First-principles data

CdAl4Sb4Te (R3m, #160) by r2SCANh => computed minimum vertical band gap 1.994 eV
Ga4AlAs2Sb3 (Imm2, #44), ε_biax = -2% in the (100) plane by DFT (PBEsol) => computed minimum vertical band gap 0.165 eV
Ag2Zn2AlGaSe6 (P1, #1), [010] axis strained by -4.5%, remaining dimensions unchanged by HISS => computed minimum vertical band gap 1.899 eV, directional harmonic mean hole mass ⟨1/mh*⟩⁻¹ 0.754 m_0
thallous nitrite (P3_121, #152), ε_biax = +2.4% in the (0001) plane by RS-DDH => computed minimum vertical band gap 4.060 eV